| formula | space group | system | theory | remark | surface energy [J/m^2] |
|---|---|---|---|---|---|
| Mg2Rh5SiB2 | P4/mbm | (211) surface | r2SCAN meta-GGA | - | 2.16 |
| Ti4ZnAl11(001) surface | P4mm, No. 99 | - | r2SCAN meta-GGA | - | 1.65 |
| cubic perovskite cesium calcium fluoride(100) surface | Pm-3m, No. 221 | - | r2SCAN meta-GGA | - | 0.43 |
| Mg2Rh3Si(131) surface | Cmmm, No. 65 | - | r2SCAN meta-GGA | - | 1.81 |
| SrGa4O7(201) surface | C2/c, No. 15 | - | r2SCAN meta-GGA | - | 1.20 |
| Sc4TeS2(131) surface | Cmcm, No. 63 | - | r2SCAN meta-GGA | - | 0.84 |
| Pd5AgP | P4/mmm | (111) surface | r2SCAN meta-GGA | - | 1.41 |
| Sc2PdIn(103) surface | P4/mmm, No. 123 | - | r2SCAN meta-GGA | perhaps lowered by a distortion | 1.22 |
| PdSnSe2(010) surface | Pmn21, No. 31 | - | r2SCAN+rVV10 | - | 0.53 |
| Nb2NiP(001) surface | P21/m, No. 11 | NM calculation | r2SCAN meta-GGA | - | 2.73 |
| LaAg2Bi2(113) surface | P4/nmm, No. 129 | - | r2SCAN+rVV10 | - | 0.55 |
| HfMoAl | Imma | (121) surface | r2SCAN meta-GGA | - | 2.29 |
| MgCd2Se3(010) surface | Cmc21, No. 36 | - | r2SCAN meta-GGA | - | 0.38 |
| PdIn3(130) surface | Cmcm, No. 63 | - | r2SCAN meta-GGA | - | 0.62 |
| La4InSb2(312) surface | I-42d, No. 122 | - | r2SCAN+rVV10 | - | 1.02 |
| ScPdAg2 | I4/mmm | (112) surface | r2SCAN meta-GGA | - | 1.28 |